crystal & space group & system & functional & remark & result \\
\hline
C$_{12}$H$_{8}$Br$_{2}$CuN$_{4}$ & No. 2 & - & r²SCAN+D3(BJ) & - & total magnetic moment per atom 0.0 Bohr magnetons per atom \\
MoTa$_{2}$S$_{5}$Se & No. 8 & under +1.5% shear between [100] and [010] & r²SCAN+D3(BJ)-ATM+SOC & - & electronic density of states near the Fermi level (within about 0.2 eV) 0.577 states/eV per atom \\
CoMoWTi & No. 44 & - & PET-OMat-S (machine-learned potential) & without LO-TO splitting & highest-frequency Γ mode without LO–TO splitting 274 cm-1 \\
EuGe2P2 & R-3m & - & r²SCAN+rVV10 & - & electronic density of states near the Fermi level (within about 0.2 eV) 0.543 states/eV per atom; spin polarisation in the vicinity of the Fermi level 94.52 %; largest local spin magnetic moment μ$_{spin}$ 6.512 Bohr magnetons \\